Calculated properties

Task: estimate the AM05 result for the (11-20) surface of LiLuSTe (space group P3m1) (10.2 Å film).
Answer: ionization potential (IP) 4.76 eV

Q: What does PBEsol give for the (010) surface of AuGaSe2 (space group Pna21) (8.5 Å film)?
A: The ionization potential (IP) is 5.54 eV.

Q: What does r2SCAN give for a slab cut parallel to the (001) plane of SnSr2 (roughly 10 Å in thickness, outermost Sr sites occupied by Ba)?
A: The ionization potential (IP) is 2.25 eV.

Task: estimate the HISS+SOC result for a (1 0 0)-oriented CdLiPSe4 surface (space group I-4) (12.4 Å thick layer).
Answer: ionization potential (IP) 6.83 eV

Task: estimate the r2SCAN result for a (1 1 0)-oriented AlH6LiRb2 surface (space group Fm-3m) (11.3 Å thick layer).
Answer: ionization potential (IP) 4.48 eV

Task: estimate the r2SCAN result for the (001) surface of EuH2 (space group Pnma) (10.4 Å film).
Answer: ionization potential (IP) 1.96 eV

Q: What does PBEsol give for a (1 0 0)-oriented ordered GaP0.2As0.8 surface (space group Imm2) (7.9 Å thick layer)?
A: The ionization potential (IP) is 5.03 eV.

Q: What does EV93 give for a (10-10)-oriented CdMgS3Zn surface (space group P63mc) (10.3 Å thick layer)?
A: The ionization potential (IP) is 3.97 eV.

Q: What does PBEsol give for a (0 1 0)-oriented BaF8Mo2 surface (space group Immm) (4.2 Å thick layer) (remark: not the ground state)?
A: The ionization potential (IP) is 4.71 eV.

Q: What does N12-SX give for a (11-20)-oriented AsAuSr surface (space group P-6m2) (4.4 Å thick layer) (remark: doubtful: this k-mesh is coarse for a metal)?
A: The ionization potential (IP) is 3.53 eV.

Q: What does r2SCAN give for a free-standing 2D crystal of Ge2PtS2Te2 (space group C2/m) (1 ML)?
A: The ionization potential (IP) is 6.05 eV.

Task: estimate the PBEsol result for a (10-10)-oriented ordered Si0.5Sn0.5 surface (space group P-3m1) (slab thickness 7.3 Å, H-passivated).
Answer: ionization potential (IP) 4.59 eV

Task: estimate the N12 result for a (1 0 0)-oriented ordered Sr0.5Ca0.5Te2 surface (space group P4/nbm) (3.4 Å thick layer).
Answer: ionization potential (IP) 4.35 eV

Task: estimate the PBEsol result for a (11-20)-oriented LaSSeTl surface (space group R3m) (4.3 Å thick layer).
Answer: ionization potential (IP) 4.82 eV

Task: estimate the r2SCAN+D4 result for the (10-11) surface of Na3Bi (space group P-3c1) (10.3 Å film).
Answer: ionization potential (IP) 3.27 eV

Q: What does PBEsol+D3 give for a sheet of ε-InSe (space group P-6m2) (1 layer)?
A: The ionization potential (IP) is 5.97 eV.

Q: What does PBEsol give for a (001) film of Ba2CuP2O8 (about 13 Å thick) (remark: not the ground state)?
A: The ionization potential (IP) is 5.00 eV.

Task: estimate the HSE03 result for the (010) surface of Ba2GeO2Te2 (space group P21/m) (9.6 Å film).
Answer: ionization potential (IP) 5.24 eV

Task: estimate the PBEsol result for a (1 1 0)-oriented Ba2BiFeO6 surface (space group Fm-3m) (5.8 Å thick layer) (remark: not the ground state).
Answer: ionization potential (IP) 5.01 eV

Q: What does LDA give for a sheet of TaWReS6 (space group Cm) (1 layer)?
A: The ionization potential (IP) is 5.93 eV.

Task: estimate the HSE12s result for the (100) surface of In2Ga2AlSb5 (space group I-4m2) (6.7 Å film).
Answer: ionization potential (IP) 4.96 eV

Q: What does HSE06 give for a (1 0 0)-oriented ordered In0.4Al0.6P0.4As0.6 surface (space group C2) (18.2 Å thick layer)?
A: The ionization potential (IP) is 5.01 eV.

Task: estimate the HSE06 result for a free-standing 2D crystal of S2Se6Sn3Ti.
Answer: ionization potential (IP) 6.47 eV

Q: What does HSE06+D3 give for a free-standing 2D crystal of BrPoRh (space group C2/m) (3 layers thick)?
A: The ionization potential (IP) is 5.46 eV.

Q: What does PBEsol give for a (11-20)-oriented AsGa4NP2 surface (space group P3m1) (5.6 Å thick layer)?
A: The ionization potential (IP) is 5.37 eV.

Task: estimate the HSE06 result for a (1 1 0)-oriented AlCl6Fr2K surface (space group Fm-3m) (11.2 Å thick layer).
Answer: ionization potential (IP) 7.17 eV

Task: estimate the HSE06 result for the (11-20) surface of TiSiC2 (space group R3m) (4.8 Å film).
Answer: ionization potential (IP) 4.47 eV

Q: What does HSE06 give for a (1 1 0)-oriented MgN2Zr surface (space group I41/amd) (4.7 Å thick layer)?
A: The ionization potential (IP) is 4.07 eV.

Q: What does HSE06 give for a (1 0 0)-oriented Cs3O4Ta surface (space group I-42m) (12.2 Å thick layer)?
A: The ionization potential (IP) is 5.33 eV.

Task: estimate the r2SCAN+D3(BJ) result for a sheet of NbTeI3 (space group P2/c) (1 layer).
Answer: ionization potential (IP) 5.41 eV

Q: What does HSE06 give for the (010) surface of Ga3BNAs3 (space group Cm) (7.3 Å film)?
A: The ionization potential (IP) is 5.45 eV.

Q: What does PBEsol give for a (1 0 0)-oriented Al3As2P surface (space group C2) (5.9 Å thick layer)?
A: The ionization potential (IP) is 5.37 eV.